La3GaN (space group Imma) / r2SCAN+rVV10 / electric field gradient V$_{zz}$ at Ga 0.22 ×10²¹ V/m² / EFG asymmetry (Ga) 0.86 / magnitude of e²qQ/h at the Ga site 0.914 MHz / position of the highest-frequency peak in the gallium NQR spectrum 0.510 MHz / electric field gradient V$_{zz}$ at N -0.09 ×10²¹ V/m² / EFG asymmetry (N) 0.04
Ga$_{2}$CuMgLa (space group I$\bar{4}$m2) / r²SCAN / mean atomic volume 20.4 Å3/atom
La2MgAg (space group P4/mmm) / r²SCAN / DOS(E$_{F}$) 1.01 per eV per atom
ZnTl$_{2}$Se$_{4}$ (space group I$\bar{4}$) / r2SCAN+rVV10 / Zn–Se nearest-neighbor distance 2.46 Å / Tl–Se nearest-neighbor distance 2.67 Å
Ce2PuO4Te (space group P4/mmm) / HSE06 / calculated electronic band gap 0.62 eV
MnTlGeSe$_{3}$ (space group P2$_{1}$/m) / r2SCAN+rVV10 / total DOS at the Fermi energy calculated with SOC 0.33 per eV per atom
AuYSe$_{2}$ (space group Ima2) / r²SCAN / average net Bader charge per Y atom 1.93 e / average net Bader charge per Au atom -0.15 e / average net Bader charge per Se atom -0.89 e
AlMnV$_{2}$ (space group Immm) / r²SCAN / resistivity × MFP, worst axis 32.6 ×10⁻¹⁶ Ω m²
Ir$_{3}$Ca$_{2}$O$_{8}$ (space group R$\bar{3}$m), 193Ir Mössbauer resonance / r²SCAN / iridium isomer shift referenced to metallic iridium -0.81 mm/s
Sr$_{2}$AmP$_{2}$O$_{8}$ (space group R$\bar{3}$m) / r²SCAN / P–O nearest-neighbor distance 1.53 Å / Sr–O nearest-neighbor distance 2.46 Å / Am–O nearest-neighbor distance 2.61 Å
MnIBr (space group P2$_{1}$/c) / r2SCAN+U+rVV10 / m$_{dh}$* 3.5 m_0 / hole effective density of states (Nv) at 300 K 1.6e+20 per cm³ / splitting between the top valence band and the next same-spin band 0.00 eV
PbSn2Se3 (space group P-3m1) / r2SCAN+rVV10 / DOS(E$_{F}$) 0.008 per eV per atom
InPd$_{6}$Mn$_{5}$ (space group P2/m) / r²SCAN / DOS(E$_{F}$) 0.43 per eV per atom
YNbNi2Sn2 (space group Pmn21) / r2SCAN shifted to the HSE06 gap / RI at 589 nm (along a) 5.26 / index of refraction along b at a wavelength of 589 nm 4.93 / n (E ∥ c, λ = 589 nm) 5.10
Sn$_{2}$AgRhBa (space group I$\bar{4}$m2) / r²SCAN / electric field gradient V$_{zz}$ at Ba -3.61 ×10²¹ V/m² / EFG asymmetry (Ba) 0.00 / magnitude of e²qQ/h at the Ba site 20.6 MHz / position of the highest-frequency peak in the barium NQR spectrum 10.3 MHz / electric field gradient V$_{zz}$ at Ag 2.77 ×10²¹ V/m² / EFG asymmetry (Ag) 0.00
TiZrCS (space group P6$_{3}$mc) / r²SCAN / free-carrier plasma frequency 2.89 eV / v$_{F}$,rms 4.46 ×10⁵ m/s / ρ$_{0λ}$ product 29.4 ×10⁻¹⁶ Ω m² / smallest intraband plasma frequency 2.20 eV / largest principal plasma frequency 3.18 eV / best-axis ρλ 24.6 ×10⁻¹⁶ Ω m²
Sn$_{2}$Zn$_{2}$Y (space group Cmcm) / r²SCAN / per-atom electron population of the occupied Sn(5p) states 2.9 / band center ε_5p − E$_{F}$ of occupied Sn states -2.91 eV
CaBa$_{2}$S$_{3}$ (space group Immm) / r2SCAN+rVV10 / b-axis hole effective mass 0.57 m_0 / hole eff. mass (a direction) 1.2 m_0 / hole mass parallel to the c-axis 1.6 m_0
C$_{2}$H$_{8}$N$_{5}$O$_{3}$P (space group P2$_{1}$/c) / r2SCAN+rVV10 / electric field gradient V$_{zz}$ at P 3.86 ×10²¹ V/m² / EFG asymmetry (P) 0.26
InSr$_{2}$LiB$_{4}$O$_{10}$ (space group P2$_{1}$/c) / HSE06 / calculated minimum direct band gap 5.87 eV / calculated band gap in the presence of spin-orbit coupling 5.86 eV
V3Ru (space group Cmcm) / r²SCAN / DOS(E$_{F}$) 0.48 per eV per atom
AuSc$_{4}$C$_{2}$As (space group P$\bar{6}$m2) / HSE06 / calculated electronic band gap 0.00 eV
WLaBa$_{2}$O$_{6}$ (space group P2$_{1}$/c) / r2SCAN+U / asymptotic Curie temperature 8.8 K
GaInBa$_{2}$O$_{5}$ (space group Imma) / r²SCAN / shear modulus μ 53.8 GPa / tensile modulus 139 GPa / Poisson's coefficient ν 0.29 / D$_{calc}$ 6.33 g/cc / B 110 GPa / universal anisotropy factor A$_{U}$ 0.15